At the MACE-MPA-0 (machine-learned potential) level, LaNi3Ag2 (space group Cmmm, No. 65) (remark: without LO-TO splitting) shows a top optical phonon of 239 cm⁻¹.